First-principles data

Q: What does harmonic transition-state theory on r2SCAN+rVV10//rev-vdW-DF2 give for splitting of chemisorbed CH3CH into adsorbed CH2CH and a hydrogen adatom on Al-terminated NiAl(100) (remark: the same calculation in rev-vdW-DF2 missed its lab check on barriers)?
A: The log10 kf(200 °C) in s⁻¹ is 3.9, the log10 kf(300 °C) in s⁻¹ is 5.5, the log10 kf(400 °C) in s⁻¹ is 6.6 and the log10 of the site-normalized backward rate constant in s⁻¹ at unit coverages, 300 °C is 2.3.

Q: What does harmonic transition-state theory on optB88-vdW//rev-vdW-DF2 give for the surface reaction RhCl(PF3)2* + Al* ⟶ Rh(PF3)2* + AlCl* on the Rh(100) slab (remark: the same calculation in rev-vdW-DF2 missed its lab check on barriers; a bond is so stretched that an adsorbate may be little more than its pieces; the barrier may be far too high, as the path may not begin at the reactant's lowest pose)?
A: The log10 of the forward rate constant in s⁻¹ at 200 °C, per site at unit coverages is 7.9, the log10 of the forward rate constant in s⁻¹ at 300 °C, per site at unit coverages is 8.7 and the log10 of the forward rate constant in s⁻¹ at 400 °C, per site at unit coverages is 9.2.

Task: estimate the harmonic transition-state theory on r2SCAN+rVV10//rev-vdW-DF2 result for HF(ads) → F(ads) + H(ads) on Mo3Si(110) (Si termination) with 17.7 F nm⁻² preadsorbed (in-plane cell area 1.35 nm²) (remark: the same calculation in rev-vdW-DF2 missed its lab check on clean surfaces' barriers; the surface itself rearranges; the barrier may be too high, as the path starts above the reactants' lowest state; the layer rearranges into a higher form than its reference, and a lower one may exist).
Answer: log10 kf(200 °C) in s⁻¹ -8.9, log10 kf(300 °C) in s⁻¹ -5.5 and log10 kf(400 °C) in s⁻¹ -3.1

Q: What does harmonic transition-state theory on rev-vdW-DF2 give for the reaction Mo((CH3)3CN)2Cl2* → Mo(CH3C(CH2)(CH3)N)((CH3)3CN)Cl2* + H* on Mo(110) precovered with 9.1 CO per nm² (1.75 nm² cell) (remark: this method missed its lab check on clean surfaces' barriers; the surface itself rearranges; the layer rearranges into a higher form than its reference, and a lower one may exist; it may split as it lands; a ligand has nearly left the adsorbed molecule; may be too fast, as any rise to the separated fragments isn't counted)?
A: The log10 kf(200 °C) in s⁻¹ is 5.8, the log10 kf(300 °C) in s⁻¹ is 7.1 and the log10 kf(400 °C) in s⁻¹ is 8.0.